Simulation summary

Q: What does r²SCAN give for Rh4Sb in I4/m, tetragonal?
A: The field gradient Vzz (Rh) is -3.46 ×10²¹ V/m², the field gradient's asymmetry (Rh) is 0.15, the field gradient Vzz (Sb) is 5.03 ×10²¹ V/m², the field gradient's asymmetry (Sb) is 0.00, the quadrupole coupling size (Sb) is 66.1 MHz and the highest NQR line (Sb) is 19.8 MHz.

Q: What does r2SCAN+rVV10 give for C18H28N2Si2 in P-1, triclinic?
A: The field gradient Vzz (N) is -9.87 ×10²¹ V/m², the field gradient's asymmetry (N) is 0.30, the quadrupole coupling size (N) is 4.88 MHz, the highest NQR line (N) is 4.02 MHz, the field gradient Vzz (Si) is 0.85 ×10²¹ V/m² and the field gradient's asymmetry (Si) is 0.50.